First-principles data

r²SCAN run on Nb1 Pd2 Te3(10-1) surface in P2_1/m finished: adsorption energy of whole H2S in r2SCAN = -0.09 eV
r²SCAN run on Al3 Pt2(01-11) surface in P-3m1 finished: adsorption energy of whole H2S in r2SCAN = -0.50 eV